First-principles data

At the scalar-relativistic PBE0 level, an isolated neutral He–Ta atom pair (lowest state found, E(AB) − E(A) − E(B)) (remark: not checked against measurements; lacks spin-orbit coupling, which matters here) shows an interatomic potential at 1.2 Å of 8.358 eV, an interatomic potential at 1.3 Å of 5.206 eV, an interatomic potential at 1.4 Å of 3.242 eV, an interatomic potential at 1.5 Å of 2.047 eV, an interatomic potential at 1.6 Å of 1.336 eV and an interatomic potential at 1.8 Å of 0.681 eV. At the ωB97M-V//ωB97X-D3(BJ) level, gaseous PbF⁻ (anion of: lead monofluoride) shows a multiplicity of the most stable spin state of 3. According to harmonic transition-state theory on rev-vdW-DF2, the reaction Ta(NH)I3* → Ta(HI)NI2* on N-terminated ε-TaN(10-11) (remark: this method missed its lab check on barriers; only an estimate, as no saddle converged; a reactant or product has no intact minimum) has a common logarithm of the rate constant of the back reaction in s⁻¹ at 300 °C of 12.4. According to r²SCAN+rVV10, the band of the Si-O stretch of OH bonded to Hf and Si (one mode per cell) at the reacting site after the step O-H* + HfCl4 → O-HfCl3* + HCl on silicon (100)-(2×1) surface with one OH group and one hydrogen atom per dimer and the groups lined up on one side of the row (1.2 nm² supercell) (remark: the product may have lower forms) has a mean bond length ⟨r⟩ of the stretching bonds of 1.721 Å and a Cartesian harmonic force constant k coupling the two atoms along their bond of 16.2 eV/Å². According to rev-vdW-DF2, Hf(NH2)(HI)I2/HfN(100) with mixed Hf/N termination (remark: the program warned about an electronic state) has a shortest Hf–N bond length between adsorbate and surface of 2.13 Å, a shortest bond between an Hf atom of the adsorbate and an Hf atom of the surface of 3.07 Å, a shortest I–Hf bond length between adsorbate and surface of 2.98 Å, a shortest N–Hf bond length between adsorbate and surface of 2.26 Å, a d_max(Hf-I) within the adsorbate of 2.96 Å and an intramolecular I–H bond length of the adsorbed species of 1.91 Å. According to ωB97M-V/SMD//B3LYP-D4 with 12 explicit outer waters and a learned potential's vibrations, the aqueous conversion of [In(C5H7O2)(OH)(H2O)3]⁺ (octahedral, singlet, ligand bound by 2 carbonyl O) to [In(C5H7O2)(OH)(H2O)4]⁺ (capped trigonal prismatic, singlet, ligand bound by 2 carbonyl O) (balanced by liquid water; ligand, in any protonation state: acetylacetonate) (remark: not checked against measurements; unsure by about 10 kJ/mol) has a ΔG°(25 °C) of 22.0 kJ/mol. At the r²SCAN-D4/SMD//B3LYP-D4 level, the wet-etch step in which aqueous OH⁻ cleaves SiH2F-H at the Si-H bond (associative attack at 1 molar etchant, with 3 more water molecules included explicitly) (remark: this method missed its lab check) shows a relative Gibbs energy of the pre-reactive complex (25 °C, separated reactants as zero) of 31.3 kJ/mol, a G(adduct intermediate) − G(separated reactants) at 25 °C of -18.2 kJ/mol, a free energy of the second transition state (Si–H bond breaking with 2 hydrogen transfers) with respect to the isolated reactants at 25 °C of 18.5 kJ/mol and a relative Gibbs energy of the post-reaction complex (25 °C, separated reactants as zero) of -106.3 kJ/mol. At the HSE06 hybrid DFT level, wz-Al0.75Sc0.25N:Zn,Hf with 4.17% Zn and 4.17% Hf as percentages of all cation sites (zero stress, one Al32Sc12Hf2Zn2N48 special quasirandom structure (SQS)) (remark: not checked against measurements) shows an a lattice parameter of 3.251 Å and a c-axis lattice constant of 5.012 Å. At the rev-vdW-DF2 level, cyclo[CCHCHCHCH] adsorbed on the Si-terminated (112) surface of tetragonal MoSi2 shows a net QTAIM charge on the adsorbate of -1.24 e, a ΔΦ upon adsorption (1 adsorbate per 1.24 nm²) of -0.33 eV and a highest harmonic vibrational frequency of the adsorbate of 3125 1/cm. At the ωB97M-V/SMD//B3LYP-D4 level, the aq. reaction producing Si(OH)(NH2)(OSiH3)2 + SiH3(OH) from Si(NH2)(OSiH3)3 + H2O (1 M undissociated species in pure water, implicit solvent only) (remark: checked against only a few measurements) shows a Δ_rG(25 °C) of 5.1 kJ/mol and an electronic energy of reaction of 19.2 kJ/mol. At the optB88-vdW//rev-vdW-DF2 level, the surface reaction CH3CH(CH3)OH_ads → CH3CH(CH3)O_ads + H_ads on TiN(100), N/Ti termination (remark: the same calculation in rev-vdW-DF2 missed its lab check) shows a forward activation barrier from the adsorbed reactant of 0.40 eV and a transition-state level on the energy profile, with the gas-phase reactant as zero of -0.53 eV. According to HISS, an O vacancy near the interface of amorphous HfO2 on amorphous InGaZn4O7 (4.0 Å into the amorphous InGaZn4O7 from interface 2, at a site bonded to 1 Ga + 2 Zn) (remark: one site in one model; the glass itself may hold the carrier; includes a wider rearrangement of the stack; not converged with the cell's size; a lower structure may be missing; the same calculation in HSE06 missed its lab check) has a Fermi level above the amorphous InGaZn4O7 VBM at which charge states +2 and 0 have equal formation energy of 3.30 eV.